Simulation summary

According to PBEsol, the tetragonal Ge1 Sb1 Zr1(101) surface (No. 129) (d_slab = 3.5 Å) has a workfunction of 4.19 eV.
According to SevenNet-0+D3(BJ) (machine-learned potential), the high-temperature tetragonal niobium oxyphosphate(100) surface (d_slab = 16.1 Å) has a surface energy γ of 1.28 J/m^2.
At the PBEsol level, a Zn-on-Al substitution (Zn_Al) in monoclinic Al1 B1 Mo1 (No. 15) (on 1 of 10 sublattice sites) shows a unit cell dimension a of 3.184 Å, a unit cell dimension b of 13.99 Å, a lattice parameter c of 3.088 Å, a mean shortest interatomic distance from the doping site of 2.320 Å and a relative variation of the volume per atom of -0.181 %.
At the HSE06@PBE level, the (001) surface of BaAg2SnS4 (I222) (8.3 Å film) shows an ionization energy of 6.04 eV.
According to PBE+D3(BJ), the (11-20) surface of 2H-SiC (P63mc) (9.2 Å film, hydrogen-capped) has an ionization energy of 5.09 eV.
At the PBE0@PBE level, the monoclinic gallium oxide(100) surface (d_slab = 12.1 Å) shows an ionization energy of 8.77 eV.
When SiO2 (amorphous) is measured, the ionisation energy is 9.4 eV. At the HSE06@PBE level, the (110) face of orthorhombic tridymite (silica) (No. 20) (d_slab = 4.4 Å) shows an ionization energy of 9.71 eV.
According to SevenNet-0 (machine-learned potential), the neutral O interstitial (O_i) in hexagonal Al3 C3 Sc1 (No. 194) (42 atoms per supercell, pure elements as reference) has a defect formation enthalpy ΔHf of 0.42 eV.
At the PW91 level, the neutral H interstitial (H_i) in monoclinic Ga6 Nb1 Ta1 (No. 12) (24 atoms/cell) shows a density of states N(E) averaged over approximately EF ± 0.4 eV of 0.277 states/eV per atom.
According to r2SCAN+D3(BJ), an As-on-Te substitution (As_Te) (site 3 of 5) in monoclinic Mo2 Se3 Te5 W2 (No. 6) (on 1 of 10 sublattice sites) has a substitution energy E_sub of 0.55 eV.
According to r2SCAN, an Y-on-vanadium substitution (Y_V) in orthorhombic Si2 Ti1 V1 (No. 65) (on 1 of 8 sublattice sites) has a unit cell dimension a of 3.722 Å, a unit cell dimension b of 4.604 Å, a lattice parameter c of 6.779 Å, a mean dopant–neighbour distance over the 12 closest atoms of 3.033 Å and a relative variation of the volume per atom of 6.780 %.
At the PBE level, a freestanding sheet of bismuth sulfide shows an EA of 4.48 eV.
According to PBE+D3(BJ), a neutral missing Mo atom (v_Mo) in trigonal Mo1 S2 Se2 Ti1 (No. 156) (24 atoms per supercell, pure elements as reference) has a defect formation enthalpy ΔHf of 5.48 eV.
At the PBEsol+D3(BJ) level, the trigonal Hg1 Se1 Te1 Zn1(11-20) surface (No. 156) (d_slab = 6.5 Å) (remark: doubtful: it includes the strain energy of another functional's geometry) shows a surface energy γ of 0.46 J/m^2.
At the PBEsol level, trigonal Al1 In2 Sb3 (No. 156) (remark: doubtful: the gap is so narrow that the bands may be crossed or inverted) shows a calculated energy band gap of 0.13 eV.
According to LDA, the trigonal Pb3 Se1 Te2(10-10) surface (No. 164) (d_slab = 7.8 Å) (remark: doubtful: it includes the strain energy of another functional's geometry) has a surface energy γ of 0.49 J/m^2.